| Crystal | Symmetry | Case | Theory | Germanium-73 quadrupole coupling constant (QCC) [MHz] | Spin density integrated over the atom's Voronoi cell [electrons] |
|---|---|---|---|---|---|
| rutile GeO2 | P42/mnm | Hg on Ge's site, charge -1, spin 1/2, about D2h symmetry, nucleus: Ge with 6 O at 1.78 to 1.93 Å, 3.5 Å from the atom with the most spin, mean of 4 alike | PBEsol on HSE06 geometries | 40.9 | 0.000 |